Calculated properties

Formula  Space group  Theory  Remark  Result
orthorhombic InCaBr$_3$  Cmcm  hybrid DFT (HSE06)  -  calculated electronic band gap 3.87 eV
MoAs14O24  P1  a calculation of effective masses (r2SCAN on HSE06's structure, without spin-orbit coupling)  or more  direction-averaged hole mass 50.00 mₑ; effective electron mass m$_n$* in the direction of largest mass 50 mₑ; highest hole effective mass in any crystal direction 50 mₑ